Calculated properties

[r2SCAN meta-GGA] Pt1 Sn1 Ti1 in F-43m, No. 216, lattice fixed to that of TiPtGe: calculated lowest direct bandgap = 1.958 eV
[DD-RSH-CAM] F6 P1 Tl1 in R-3m, No. 166: calculated lowest direct bandgap = 10.09 eV
[DFT-LDA] In2Ga2AsP3 in P3m1, on the lattice of In2Al2AsP3 (remark: doubtful: the gap is so narrow that the bands may be crossed or inverted): calculated lowest direct bandgap = 0.103 eV
[DFT-LDA] As1 Au1 Sr2 in Fm-3m, No. 225: calculated lowest direct bandgap = 0.766 eV
[HSE06 hybrid DFT] As2 B1 Rb3 in C2/c, No. 15: calculated lowest direct bandgap = 2.381 eV
[HSE06 hybrid DFT] Li2 O3 Sn1 in Cmmm, No. 65, +1.2% strain applied along the [100] axis: calculated lowest direct bandgap = 4.408 eV, energy difference ΔE with respect to the unstrained lattice = 1.134 meV per atom, σ (uniaxial, tension positive) = 2.893 GPa
[HSE06 hybrid DFT] chalcopyrite CuGaTe2 in I-42d, No. 122: calculated lowest direct bandgap = 1.326 eV [experimental value: band gap 1.23 eV (chalcopyrite)]
[DFT-LDA] As4O7 in P-1: calculated lowest direct bandgap = 2.166 eV
[HSE06 hybrid DFT] Cu3 Se3 Te1 V1 in R3m, No. 160: calculated lowest direct bandgap = 1.934 eV
[DFT (PBEsol)] Ga5 N6 Sc1 in P-4m2, No. 115, lattice fixed to that of ScAl5N6: calculated lowest direct bandgap = 2.290 eV
[DSH] Al2 Ga1 P3 in C222, No. 21: calculated lowest direct bandgap = 2.392 eV
[HISS] B1 Cl1 Se1 in Amm2, No. 38: calculated lowest direct bandgap = 3.333 eV